Na2CsP (space group Pmmn) was studied in r2SCAN+rVV10, where its formation energy per atom equals -0.43 eV per atom. Within DFT (r2SCAN), MnCoSi2 (space group P21) is found to have a formation energy per atom of -0.36 eV per atom. Ga2Mg4Sr (space group Cmmm) was studied in DFT (r2SCAN), where its formation energy per atom equals -0.27 eV per atom. Within DFT (PBEsol), SnAu2Ag3 (space group Fddd) is found to have a formation energy per atom of -0.07 eV per atom. GaPd3Sc2 (space group P-3m1) was studied in DFT (r2SCAN), where its formation energy per atom equals -0.87 eV per atom. Within DFT (r2SCAN), YOHS (space group Pnma) is found to have a formation energy per atom of -2.23 eV per atom. SnTi2CaO6 (space group Pmn2_1) was studied in hybrid DFT (HSE06), where its formation energy per atom equals -2.75 eV per atom. Within hybrid DFT (HSE06), MgLi2Si (space group P-43m) is found to have a formation energy per atom of -0.28 eV per atom.